We ran RPBE on rescaled r2SCAN geometries on a free-standing 1.24 nm thick (010) film of titanium silicide (TiSi2) (space group Fddd) (at 300 K with current in the [100] direction, ordered hydrogen adatoms on the upper surface at 4.9 per nm², 18 atomic planes, both surfaces ending in silicon and cut 0.72 Å above the nearest underlying titanium plane, axes a, b, c in order of increasing length) (remark: not checked against measurements) and found that its ballistic electrical conductance per unit transverse length is 8.14 G₀/nm, its ballistic electrical conductance divided by cross-section area is 0.505 ×10¹⁵ S/m², its ballistic conductance per unit area relative to bulk is 0.764, its σ/σ_bulk (same constant τ) is 0.498 and its ballistic conductance normalized to the clean-film value in the same crystallographic direction is 0.882.

We ran optB88-vdW on rev-vdW-DF2 geometries on an ordered monolayer of the sulfonic acid C4H10O3S (R-SO3H → RSO3* + H*, R = butyl, H* on a surface anion) on bare rutile SnO2(110) (2-molecule cell, 4.66 molecules/nm²) (remark: not checked against measurements; sensitive to the slab's thickness; not every molecule is bonded to the surface) and found that its per-molecule reaction energy ΔEr (from the uncoated surface and gaseous reactant, ΔEr < 0 favorable) is -2.59 eV.

We ran r2SCAN molecular dynamics on one impact of a neutral 25 eV Ar atom on Si-CH3-capped amorphous SiO2 with 4.1 groups per nm² (perpendicular incidence, aimed 0.1 Å off the highest Si atom, path 1.28 Å from H (1.7 Å above the top) and 1.40 Å from C (0.8 Å above the top), substrate at 0 K) (remark: the total energy wasn't well conserved; one trajectory, not a mean; a learned potential made the glass) and found that its end-of-run kinetic energy of the non-escaping atoms at t = 548 fs is 5.69 eV, its ΔE_pot(t_end = 548 fs) is 4.94 eV and its heat carried away to the surrounding material via damping during the entire 548 fs simulation is 12.50 eV.

We ran HSE06 ΔSCF on r2SCAN+rVV10 geometries on a surface F atom (bonded to Hf; 0.5 Å below the adsorbate-free surface's top heavy atom) beside intact adsorbed PH3 on fluorinated monoclinic HfO2(-111), with 18.3 F per nm² (coverage 0.76 per nm²) (remark: its lab check passed, but had no case like this; the surface is metastable, as it has a lower form; a bond of the surface opens) and found that its F 1s BE (vs. E_vac of the adsorbate-free surface, one-point calibration to experiment) is 691.19 eV.

When an In atom (bonded to 5 O; 3.53 Å from the defect) at an O vacancy holding two H (charge 0; as two H on metals; the missing O was bonded to 4 Zn; nearest metals Zn at 1.8 Å, Zn at 2.1 Å, Zn at 2.4 Å, Zn at 2.8 Å and Ga at 3.4 Å) in amorphous multicomponent oxide with In, Ga and Zn cations in a mole ratio of 1:3:6 is calculated with HSE06 on r2SCAN geometries (remark: such values missed their lab check, which had only other elements; a learned potential made the glass; the sign means little, as η is near 1), the C_Q(¹¹⁵In) is -194 MHz.

When an O vacancy near the interface of a-Al2O3 on In2O3(001) in the bixbyite (Ia-3) structure (4.1 Å into the amorphous Al2O3 from interface 2, at a site bonded to 3 Al, Fermi level at the VBM of bixbyite In2O3, against O2 molecules) is calculated with DFT-HSE06 (remark: one site in one model; a nearby site is lower; a lower state of another sort isn't counted; not converged with the cell's size; a lower structure may be missing; not checked against measurements), the formation energy for a defect charge of +2 is -2.15 eV.

When a La-on-Hf substitution neighboring a P-on-Si substitution (La_Hf–P_Si) in zircon-type HfSiO4 (charge -1, spin 1/2, about C1 symmetry, nucleus: O with 1 Si at 1.63 Å and 2 Hf at 2.11 to 2.26 Å, 3.21 Å from the atom with the most spin) is calculated with PBEsol on HSE06 geometries (remark: this charge is never the stable one), the isotropic hyperfine interaction with the oxygen-17 nucleus is -14.0 MHz, the axial component of the ¹⁷O hyperfine tensor, (A∥ − A_iso)/2 is -1.92 MHz, the ¹⁷O quadrupole coupling constant is -2.49 MHz and the N↑ − N↓ in the atom's Voronoi cell is 0.025 electrons.

When a Mg-on-Si substitution (Mg_Si) in 4H-SiC (space group P63mc) (4H polytype, charge +1, C3v symmetry, local vibrational mode: the 3rd highest of 3, mostly of atoms other than the defect's Mg, in a phonon gap) is calculated with DFT-r2SCAN, the fraction of the mode's kinetic energy on a C atom 2.15 Å from the defect's Mg atom is 0.33, the higher of the kinetic energy distribution (KED) fractions for the 2 carbon atoms 2.11 Å from the defect's magnesium is 0.08, the lower of the kinetic energy distribution (KED) fractions for the 2 carbon atoms 2.11 Å from the defect's magnesium is 0.05, the fraction of the mode's kinetic energy on a C atom 2.10 Å from the defect's Mg atom is 0.04 and the KE(defect Mg)/KE(mode) is 0.03.

We ran PBEsol on HSE06 geometries on a Pt-on-Hf substitution (Pt_Hf) in ordered Hf0.5Zr0.5O2 (space group Pc) (polar orthorhombic phase, Hf and Zr in alternate (001) planes, charge -3, spin 1/2, about C1 symmetry, nucleus: O with 1 Pt at 2.00 Å, 2 Zr at 2.04 to 2.44 Å and 1 Hf at 2.20 Å, 2.0 Å from the atom with the most spin, mean of 2 alike) (remark: this charge is never the stable one) and found that its isotropic hyperfine interaction with the oxygen-17 nucleus is -4.73 MHz, its axial component of the ¹⁷O hyperfine tensor, (A∥ − A_iso)/2 is -2.89 MHz, its ¹⁷O quadrupole coupling constant is -4.56 MHz and its N↑ − N↓ in the atom's Voronoi cell is 0.022 electrons.

When IrF6 on Al/Ir-terminated IrAl(110) with 6.8 preadsorbed CH3 per nm² (supercell area of 1.02 nm²) is calculated with r2SCAN+rVV10//rev-vdW-DF2 (remark: the same calculation in rev-vdW-DF2 missed its lab check on clean surfaces; an adsorbed state may be short-lived), the Ead (negative = bound) is -4.30 eV.

When the reaction CCCH2CH2C(O)O* → CCCH2CHC(O)O* + H* on Ir(100) is calculated with harmonic transition-state theory on optB88-vdW//rev-vdW-DF2 (remark: the same calculation in rev-vdW-DF2 missed its lab check on barriers), the 200 °C forward rate constant, log10(k/s⁻¹) is 2.4, the 300 °C forward rate constant, log10(k/s⁻¹) is 4.1, the 400 °C forward rate constant, log10(k/s⁻¹) is 5.4 and the log10 of the reverse rate coefficient in s⁻¹ per surface site at 300 °C, for unit coverages of the reacting species is 4.6.

We ran DFT-PBEsol on tetragonal (P42/nmc) HfO2 with S on 3.12% of the anion sites (stress-free, Hf32O62S2 cell) (remark: the same calculation in r2SCAN+rVV10 missed its lab check; the tetragonal cell is distorted, and is tetragonal only on average) and found that its energy above the polar orthorhombic phase (Pca2_1) is 53.4 meV per formula unit.

We ran DFT-r2SCAN on an ordinary Si-Si bond with an additional oxygen atom close to the interface between SiO2 and fully relaxed Si0.25Ge0.75(001) (at a depth of 0.7 Å in the Si0.25Ge0.75 from interface 2) (remark: one site in one model; not checked against measurements) and found that its energy gain on capture of a free O atom (positive if bound) without change of the charge state 0 is 7.11 eV, its O BE w.r.t. isolated atom (Fermi level at Si0.25Ge0.75 VB maximum, positive = bound) is 7.11 eV, its O removal energy referenced to the free atom at EF = (Ec + Ev)/2 of Si0.25Ge0.75 (positive if bound) is 7.11 eV and its Eb vs. free O atom (EF = Ec of Si0.25Ge0.75, > 0 if bound) is 7.11 eV.

We ran r2SCAN on HSE06 geometries on a S-on-N substitution neighboring a Ti-on-Al substitution (S_N–Ti_Al) in wurtzite AlN (space group P63mc) (charge +1, spin 1/2, about Cs symmetry, nucleus: S with 3 Al at 2.21 Å and 1 Ti at 2.36 Å, part of the defect, 2.36 Å from the atom with the most spin) and found that its ³³S nuclear quadrupole coupling constant is 0.77 MHz and its N↑ − N↓ in the atom's Voronoi cell is 0.028 electrons.

When an ordered monolayer of the sulfonic acid C10H5F17O3S (R-SO3H → RSO3* + ½ H2, R = 1H,1H,2H,2H-perfluorodecyl) on clean Ta(110) single-crystal surface (2-molecule cell, 3.72 molecules/nm²) is calculated with rev-vdW-DF2 (remark: this kind of calculation missed its lab check; such tilts were far too large), the mean chain tilt from the substrate normal is 15 degrees.

When an added Si atom in rhodium silicide (RhSi) (space group P213) (kick-out configuration on an Rh site) is calculated with PBEsol + defect scattering theory (remark: not checked against measurements; only the initial slope, as a whole at.% may add far less; may not be converged with the cell's size; a host atom left its site as it relaxed), the residual resistivity per atomic percent in the dilute limit is 664 μΩ cm per at.%.